First-principles data

Crystal & Symmetry & Case & Functional & Remark & Result \\
\hline
CaCrO4 & I41/amd & - & r²SCAN's harmonic phonons & - & ΔEg(ZPR) at fixed lattice constants with r²SCAN phonons -495 meV; fixed-cell band-gap renormalisation at 300 K using r2SCAN phonons -617 meV \\
Al₂Ni₅Fe & #55 & - & r2SCAN & - & volume 11 Å3/atom \\
Hf4NiGe4 & Pnma & (121) surface, no spin & PBEsol & - & surface energy per unit area 1.8 J m-2 \\
CdMg₂Se₃ & #9 & - & the study of doping limits (r²SCAN+rVV10, against HSE06's band edges) & - & p-type doping limit relative to the valence band maximum 0.25 eV; E_CBM − E_pin for n-type doping -0.30 eV; max(n-type doping limit below CBM, p-type doping limit above VBM) 0.25 eV \\
Th₅Ge₄As & #87 & - & r²SCAN+rVV10 & - & ρ 9.10 g cm⁻³; decomposition energy (negative if stable) -1 meV atom⁻¹; cohesion energy 6.17 eV per atom; D(EF) 0.32 per eV per atom \\
Ru₆Ca₄O₁₉ & #197 & - & r2SCAN & - & maximum local magnetic moment 1.34 Bohr magnetons; saturation magnetisation μ_0M_s 0.00 T; energy of the lowest non-ferromagnetic order relative to the ferromagnetic state -164 meV per magnetic atom \\
platinum diselenide & #166 & - & r²SCAN+rVV10 & - & bulk modulus B0 43 GPa \\
CeSrN₂ & #166 & - & r²SCAN, without spin-orbit coupling, over all directions & - & effective mass of electrons 7.86 m0 \\
MnLiI₃ & #12 & (001) face, slab: large & learned potential, on a structure that it relaxed and DFT didn't & - & CO adsorption energy from a machine learning potential (structure relaxed with that potential, not DFT) -0.11 eV \\
In₅Zr₂Mg & #55 & - & r2SCAN & - & bulk modulus B0 82 GPa \\
InZnAsTe & #160 & neutral vacant In site, In-rich conditions & r²SCAN+rVV10 & - & ΔEf 3.8 eV \\
Hf₂B₃ & #63 & - & r²SCAN+rVV10 & - & ρ 11.74 g cm⁻³; decomposition energy (negative if stable) 6 meV atom⁻¹; cohesion energy 7.44 eV per atom; D(EF) 0.23 per eV per atom \\
Cs₂SiS₃ & #12 & gap: HSE06, wavelength: 589, thickness: 500 & r²SCAN with independent particles and HSE06's gap, where absorption reaches 1 per μm & 0.37 eV above the gap & E(α = 1 μm⁻¹) 4.41 eV \\
USr₆O₈ & #225 & - & r2SCAN & - & heat of formation -3.1 eV per atom \\
TcCu₂I₆ & #148 & - & r²SCAN+rVV10 & - & volume 32 Å3/atom \\
In₄As₃N & #215 & - & r2SCAN & - & ρ 5.87 g cm⁻³; decomposition energy (negative if stable) 141 meV atom⁻¹; cohesion energy 3.05 eV per atom; D(EF) 0.04 per eV per atom \\
Ba6Zn2O & P21/c & - & r²SCAN+rVV10 & the magnetic order is undecided & maximum local magnetic moment 0.12 Bohr magnetons; saturation magnetisation μ_0M_s 0.01 T; magnitude of the spin polarisation P at the Fermi energy 4 % \\
Al₃Pt₂La & #12 & - & r2SCAN & - & heat of formation -1.1 eV per atom \\
RhSn & P213 & (100) surface & r2SCAN & - & ΔE_ads(H₂O) at the r²SCAN level -0.37 eV; ΔE_ads(NH₃) at the r²SCAN level -0.73 eV; r²SCAN relative adsorption energy ΔΔE_ads(H₂O − NH₃) 0.363 eV \\
NiNb₂P & #11 & - & r2SCAN & - & heat of formation -0.8 eV per atom \\
MoTi₄C₅ & #194 & - & r2SCAN & - & heat of formation -0.8 eV per atom \\
InTa₂Ti₂ & #166 & (01-15) face & r2SCAN & - & surface energy per unit area 1.9 J m-2 \\
V20RuSi4C7 & Cm & no spin & r2SCAN & - & heat of formation -0.5 eV per atom \\
LaPtAu & Pmma & - & r²SCAN+rVV10 & - & ρ 13.12 g cm⁻³; decomposition energy (negative if stable) 26 meV atom⁻¹; cohesion energy 5.71 eV per atom; D(EF) 0.40 per eV per atom \\